{"compound": "amorphous InGaZnO4 (cooled at 3 K/ps)", "system": "In atom (neighbours O at 2.06, 2.11, 2.13, 2.20, 2.26 and 2.39 Å; nearest metal In at 3.07 Å; 5.12 Å from the defect) at an O vacancy (charge +1; the missing O was bonded to 1 In, 1 Ga and 2 Zn; nearest metals Ga at 1.8 Å, Zn at 2.1 Å, Zn at 2.5 Å, In at 2.6 Å and Ga at 3.5 Å)", "method": "r2SCAN", "remark": "a learned potential made the glass; it may ionize in a larger cell; this form is never the stable one in HSE06", "l = 0 component of the spin population in the atom's PAW augmentation sphere [electrons]": 0.003, "p-orbital spin population in the atom's PAW sphere [electrons]": 0.002, "atomic d spin population ρd within the PAW radius [electrons]": 0.000}
{"compound": "amorphous In-Zn oxide (In:Zn = 1:3)", "system": "O atom (neighbours Zn at 1.95 Å (which has 4 O), Zn at 1.97 Å (4 O), Zn at 1.98 Å (4 O), Zn at 2.00 Å (5 O); 2.35 Å from the defect) at interstitial H (charge 0; as H on metal; nearest metals Zn at 1.7 Å, Zn at 1.8 Å, Zn at 2.8 Å, Zn at 2.9 Å and In at 2.9 Å)", "method": "r2SCAN", "remark": "a learned potential made the glass; the structure isn't a minimum in HSE06; this form is never the stable one in HSE06", "l = 0 component of the spin population in the atom's PAW augmentation sphere [electrons]": 0.005, "p-orbital spin population in the atom's PAW sphere [electrons]": 0.140}
{"compound": "amorphous Ga-Zn-O with Ga:Zn = 1:5", "system": "Zn atom (neighbours O at 1.92, 1.95 and 1.96 Å; nearest metal Zn at 2.53 Å; 2.18 Å from the defect) with the most spin in its sphere at an O vacancy (charge +1; the missing O was bonded to 5 Zn; nearest metals Zn at 2.2 Å, Zn at 2.2 Å, Zn at 2.3 Å, Zn at 2.4 Å and Zn at 2.7 Å)", "method": "HSE06 on r2SCAN geometries", "remark": "a learned potential made the glass; it may ionize in a larger cell; this form is never the stable one in HSE06", "l = 0 component of the spin population in the atom's PAW augmentation sphere [electrons]": 0.057, "p-orbital spin population in the atom's PAW sphere [electrons]": 0.051, "atomic d spin population ρd within the PAW radius [electrons]": 0.009}
{"compound": "amorphous In-Zn-O with In:Zn = 1:1", "system": "In atom (neighbours O at 2.08, 2.14, 2.15, 2.17 and 2.24 Å; nearest metal In at 3.16 Å; 2.18 Å from the defect) at an O vacancy (charge +1; the missing O was bonded to 4 In; nearest metals In at 1.9 Å, In at 2.2 Å, In at 2.7 Å, In at 2.7 Å and Zn at 3.1 Å)", "method": "r2SCAN", "remark": "a learned potential made the glass; it may ionize in a larger cell; this form is never the stable one in HSE06", "l = 0 component of the spin population in the atom's PAW augmentation sphere [electrons]": 0.014, "p-orbital spin population in the atom's PAW sphere [electrons]": 0.011, "atomic d spin population ρd within the PAW radius [electrons]": 0.004}
{"compound": "amorphous Ga-Zn-O with Ga:Zn = 5:1", "system": "H atom (neighbours Ga at 1.59 Å (which has 3 O), Ga at 1.98 Å (3 O); nearest O at 2.44 and 2.67 Å) at an O vacancy holding one H (charge 0; as H on metal; the missing O was bonded to 3 Ga and 1 Zn; nearest metals Ga at 1.6 Å, Ga at 1.9 Å, Ga at 2.3 Å, Zn at 2.7 Å and Ga at 3.4 Å)", "method": "HSE06 on r2SCAN geometries", "remark": "a learned potential made the glass; this form is never the stable one in HSE06", "l = 0 component of the spin population in the atom's PAW augmentation sphere [electrons]": 0.017}
{"compound": "a-InGaZnO (In:Ga:Zn = 1:4:1)", "system": "O atom (neighbours Ga at 1.86 Å (which has 5 O), Ga at 1.88 Å (3 O), In at 2.08 Å (5 O); 3.38 Å from the defect) at an O vacancy holding one H (charge 0; as H on metal; the missing O was bonded to 1 In, 1 Ga and 1 Zn; nearest metals Ga at 1.7 Å, In at 1.8 Å, Zn at 2.1 Å, Ga at 3.5 Å and Zn at 3.6 Å)", "method": "r2SCAN", "remark": "a learned potential made the glass; it may ionize in a larger cell; this form is never the stable one in HSE06", "l = 0 component of the spin population in the atom's PAW augmentation sphere [electrons]": 0.005, "p-orbital spin population in the atom's PAW sphere [electrons]": 0.037}
{"compound": "a-InGaZnO (In:Ga:Zn = 1:3:2)", "system": "O atom (neighbours Ga at 1.83 Å (which has 4 O), Zn at 1.97 Å (3 O), In at 2.12 Å (5 O); H at 2.08 Å; 2.08 Å from the defect) at an O vacancy holding two H (charge +1; as two H on metals; the missing O was bonded to 1 In, 1 Ga and 2 Zn; nearest metals Ga at 1.7 Å, Zn at 1.9 Å, Zn at 2.3 Å, In at 2.8 Å and Zn at 3.5 Å)", "method": "HSE06 on r2SCAN geometries", "remark": "a learned potential made the glass; this form is never the stable one in HSE06", "l = 0 component of the spin population in the atom's PAW augmentation sphere [electrons]": 0.013, "p-orbital spin population in the atom's PAW sphere [electrons]": 0.167}
{"compound": "a-InGaZnO (In:Ga:Zn = 1:1:2)", "system": "In atom (neighbours O at 2.11, 2.12, 2.13, 2.15 and 2.19 Å; nearest metal Zn at 2.89 Å; 3.03 Å from the defect) at an O vacancy holding two H (charge +1; as two H on metals; the missing O was bonded to 1 Ga and 2 Zn; nearest metals Ga at 1.9 Å, Zn at 2.0 Å, Zn at 2.2 Å, Zn at 3.2 Å and Ga at 3.3 Å)", "method": "HSE06 on r2SCAN geometries", "remark": "a learned potential made the glass; the structure isn't a minimum in HSE06; this form is never the stable one in HSE06", "l = 0 component of the spin population in the atom's PAW augmentation sphere [electrons]": -0.001, "p-orbital spin population in the atom's PAW sphere [electrons]": -0.002, "atomic d spin population ρd within the PAW radius [electrons]": 0.000}
{"compound": "a-InGaZnO (In:Ga:Zn = 1:2:1)", "system": "Zn atom (neighbours O at 1.90, 1.94 and 2.00 Å; nearest metal Ga at 2.85 Å; 1.85 Å from the defect) with the most spin in its sphere at an O vacancy (charge +1; the missing O was bonded to 1 Ga and 3 Zn; nearest metals Zn at 1.8 Å, Zn at 1.8 Å, Zn at 2.1 Å, Ga at 2.7 Å and In at 3.5 Å)", "method": "LAK on r2SCAN geometries", "remark": "a learned potential made the glass; it may ionize in a larger cell; this form is never the stable one in HSE06", "l = 0 component of the spin population in the atom's PAW augmentation sphere [electrons]": 0.056, "p-orbital spin population in the atom's PAW sphere [electrons]": 0.047, "atomic d spin population ρd within the PAW radius [electrons]": 0.009}
{"compound": "a-InGaZnO (In:Ga:Zn = 1:3:6)", "system": "In atom (neighbours O at 2.03, 2.05, 2.09 and 2.17 Å; nearest metal Zn at 3.01 Å; 3.83 Å from the defect) at an O vacancy (charge +1; the missing O was bonded to 1 In, 1 Ga and 1 Zn; nearest metals In at 2.1 Å, Ga at 2.2 Å, Zn at 2.4 Å, Zn at 3.2 Å and Ga at 3.2 Å)", "method": "r2SCAN", "remark": "a learned potential made the glass; it may ionize in a larger cell; this form is never the stable one in HSE06", "l = 0 component of the spin population in the atom's PAW augmentation sphere [electrons]": 0.006, "p-orbital spin population in the atom's PAW sphere [electrons]": 0.002, "atomic d spin population ρd within the PAW radius [electrons]": 0.000}
{"compound": "a-InGaZnO (In:Ga:Zn = 1:1:4)", "system": "Zn atom (neighbours O at 1.95, 1.97 and 2.01 Å; nearest metal Zn at 3.08 Å; 1.95 Å from the defect) with the most spin in its sphere at an O vacancy (charge +1; the missing O was bonded to 3 Zn; nearest metals Zn at 1.9 Å, Zn at 1.9 Å, Zn at 2.5 Å, Zn at 3.0 Å and Zn at 3.0 Å)", "method": "LAK on r2SCAN geometries", "remark": "a learned potential made the glass; it may ionize in a larger cell; this form is never the stable one in HSE06", "l = 0 component of the spin population in the atom's PAW augmentation sphere [electrons]": 0.062, "p-orbital spin population in the atom's PAW sphere [electrons]": 0.044, "atomic d spin population ρd within the PAW radius [electrons]": 0.003}
{"compound": "amorphous Ga-Zn-O with Ga:Zn = 1:1", "system": "Zn atom (neighbours O at 1.95, 1.95 and 2.05 Å; nearest metal Ga at 2.64 Å; 4.6 Å from the defect) at an O vacancy holding one H (charge 0; as H on metal; the missing O was bonded to 2 Ga and 2 Zn; nearest metals Zn at 1.9 Å, Zn at 2.0 Å, Ga at 2.4 Å, Ga at 2.4 Å and Zn at 3.1 Å)", "method": "r2SCAN", "remark": "a learned potential made the glass; this form is never the stable one in HSE06", "l = 0 component of the spin population in the atom's PAW augmentation sphere [electrons]": 0.042, "p-orbital spin population in the atom's PAW sphere [electrons]": 0.042, "atomic d spin population ρd within the PAW radius [electrons]": 0.011}
{"compound": "a-Ga2O3", "system": "Ga atom (neighbours O at 1.83, 1.83, 1.91, 2.06 and 2.12 Å; nearest metal Ga at 3.11 Å; 5.07 Å from the defect) at an O vacancy holding one H (charge 0; as H on metal; the missing O was bonded to 3 Ga; nearest metals Ga at 1.6 Å, Ga at 2.0 Å, Ga at 2.1 Å, Ga at 3.3 Å and Ga at 3.4 Å)", "method": "HSE06 on r2SCAN geometries", "remark": "a learned potential made the glass; this form is never the stable one in HSE06", "l = 0 component of the spin population in the atom's PAW augmentation sphere [electrons]": 0.004, "p-orbital spin population in the atom's PAW sphere [electrons]": 0.003, "atomic d spin population ρd within the PAW radius [electrons]": 0.001}
{"compound": "a-InGaZnO (In:Ga:Zn = 3:1:2)", "system": "O atom (neighbours Ga at 1.83 Å (which has 5 O), In at 2.08 Å (4 O), In at 2.18 Å (6 O); 3.08 Å from the defect) at an O vacancy (charge +1; the missing O was bonded to 4 In; nearest metals In at 1.9 Å, In at 2.2 Å, In at 2.3 Å, In at 2.4 Å and Ga at 3.4 Å)", "method": "LAK on r2SCAN geometries", "remark": "a learned potential made the glass; it may ionize in a larger cell", "l = 0 component of the spin population in the atom's PAW augmentation sphere [electrons]": 0.005, "p-orbital spin population in the atom's PAW sphere [electrons]": 0.068}
{"compound": "amorphous Ga-Zn-O with Ga:Zn = 2:1", "system": "Zn atom (neighbours O at 1.89, 1.92, 2.13 and 2.14 Å; H at 1.93 Å; nearest metal Ga at 2.88 Å; 1.93 Å from the defect) at interstitial H (charge 0; as H on metal; nearest metals Zn at 1.8 Å, Zn at 1.9 Å, Zn at 2.8 Å, Zn at 3.1 Å and Ga at 3.3 Å)", "method": "LAK on r2SCAN geometries", "remark": "a learned potential made the glass; this form is never the stable one in HSE06", "l = 0 component of the spin population in the atom's PAW augmentation sphere [electrons]": -0.010, "p-orbital spin population in the atom's PAW sphere [electrons]": -0.002, "atomic d spin population ρd within the PAW radius [electrons]": 0.035}
{"compound": "a-InGaZnO (In:Ga:Zn = 4:2:3)", "system": "Ga atom (neighbours O at 1.81, 1.82, 1.85 and 1.89 Å; nearest metal Ga at 2.99 Å; 2.25 Å from the defect) at interstitial H (charge 0; as H on metal; nearest metals In at 2.0 Å, In at 2.2 Å, Ga at 2.3 Å, In at 2.5 Å and In at 3.3 Å)", "method": "HSE06 on r2SCAN geometries", "remark": "a learned potential made the glass; this form is never the stable one in HSE06", "l = 0 component of the spin population in the atom's PAW augmentation sphere [electrons]": -0.002, "p-orbital spin population in the atom's PAW sphere [electrons]": -0.005, "atomic d spin population ρd within the PAW radius [electrons]": -0.001}
{"compound": "amorphous In-Zn-O with In:Zn = 5:1", "system": "In atom (neighbours O at 2.15, 2.16, 2.18, 2.20, 2.22 and 2.27 Å; nearest metal In at 3.04 Å; 5.94 Å from the defect) at an O vacancy holding one H (charge 0; as H on metal; the missing O was bonded to 3 In and 1 Zn; nearest metals Zn at 2.1 Å, In at 2.1 Å, In at 2.2 Å, In at 2.4 Å and In at 3.4 Å)", "method": "r2SCAN", "remark": "a learned potential made the glass; it may ionize in a larger cell; this form is never the stable one in HSE06", "l = 0 component of the spin population in the atom's PAW augmentation sphere [electrons]": 0.002, "p-orbital spin population in the atom's PAW sphere [electrons]": 0.000, "atomic d spin population ρd within the PAW radius [electrons]": 0.000}
{"compound": "amorphous In-Zn-O with In:Zn = 1:2", "system": "In atom (neighbours O at 2.05, 2.12, 2.17 and 2.20 Å; nearest metal Zn at 2.93 Å; 2.05 Å from the defect) at an O vacancy (charge +1; the missing O was bonded to 1 In and 2 Zn; nearest metals Zn at 1.9 Å, Zn at 1.9 Å, In at 2.1 Å, Zn at 3.3 Å and Zn at 3.4 Å)", "method": "r2SCAN", "remark": "a learned potential made the glass; this form is never the stable one in HSE06", "l = 0 component of the spin population in the atom's PAW augmentation sphere [electrons]": 0.022, "p-orbital spin population in the atom's PAW sphere [electrons]": 0.022, "atomic d spin population ρd within the PAW radius [electrons]": 0.012}
{"compound": "amorphous In-Zn-O with In:Zn = 1:5", "system": "Zn atom (neighbours O at 1.91, 2.00 and 2.03 Å; nearest metal Zn at 2.79 Å; 2.1 Å from the defect) at an O vacancy (charge +1; the missing O was bonded to 4 Zn; nearest metals Zn at 1.8 Å, Zn at 2.1 Å, Zn at 2.3 Å, Zn at 2.6 Å and Zn at 3.6 Å)", "method": "HSE06 on r2SCAN geometries", "remark": "a learned potential made the glass; it may ionize in a larger cell; this form is never the stable one in HSE06", "l = 0 component of the spin population in the atom's PAW augmentation sphere [electrons]": 0.008, "p-orbital spin population in the atom's PAW sphere [electrons]": 0.014, "atomic d spin population ρd within the PAW radius [electrons]": 0.016}
{"compound": "amorphous Ga-Zn-O with Ga:Zn = 1:2", "system": "O atom (neighbours Ga at 1.82 Å (which has 3 O), Zn at 1.96 Å (5 O), Zn at 2.04 Å (4 O); 3.03 Å from the defect) at an O vacancy (charge +1; the missing O was bonded to 1 Ga and 2 Zn; nearest metals Zn at 1.4 Å, Ga at 1.8 Å, Zn at 3.0 Å, Zn at 3.3 Å and Ga at 3.4 Å)", "method": "LAK on r2SCAN geometries", "remark": "a learned potential made the glass; this form is never the stable one in HSE06", "l = 0 component of the spin population in the atom's PAW augmentation sphere [electrons]": 0.004, "p-orbital spin population in the atom's PAW sphere [electrons]": 0.058}
{"compound": "amorphous In-Ga oxide (In:Ga = 1:2)", "system": "H atom (neighbours Ga at 2.11 Å (which has 4 O); nearest O at 2.28 and 2.28 Å) with the most spin in its sphere at interstitial H (charge 0; as H on metal; nearest metals Ga at 2.1 Å, Ga at 2.5 Å, In at 2.5 Å, Ga at 2.6 Å and Ga at 3.1 Å)", "method": "HSE06 on r2SCAN geometries", "remark": "a learned potential made the glass; this form is never the stable one in HSE06", "l = 0 component of the spin population in the atom's PAW augmentation sphere [electrons]": 0.329}
{"compound": "amorphous In-Ga oxide (In:Ga = 1:5)", "system": "O atom (neighbours Ga at 1.85 Å (which has 3 O), Ga at 1.86 Å (4 O), Ga at 1.97 Å (5 O); 2.99 Å from the defect) at an O vacancy (charge +1; the missing O was bonded to 4 Ga; nearest metals Ga at 1.9 Å, Ga at 2.2 Å, Ga at 2.3 Å, Ga at 2.4 Å and Ga at 3.5 Å)", "method": "HSE06 on r2SCAN geometries", "remark": "a learned potential made the glass; it may ionize in a larger cell; this form is never the stable one in HSE06", "l = 0 component of the spin population in the atom's PAW augmentation sphere [electrons]": 0.008, "p-orbital spin population in the atom's PAW sphere [electrons]": 0.033}
{"compound": "a-InGaZnO (In:Ga:Zn = 4:1:1)", "system": "H atom (neighbours In at 1.86 Å (which has 5 O), In at 1.90 Å (5 O); nearest O at 2.35 and 2.46 Å) at an O vacancy holding one H (charge 0; as H on metal; the missing O was bonded to 3 In and 1 Ga; nearest metals In at 1.8 Å, In at 1.9 Å, In at 2.5 Å, In at 3.3 Å and In at 3.4 Å)", "method": "HSE06 on r2SCAN geometries", "remark": "a learned potential made the glass; it may ionize in a larger cell; this form is never the stable one in HSE06", "l = 0 component of the spin population in the atom's PAW augmentation sphere [electrons]": 0.004}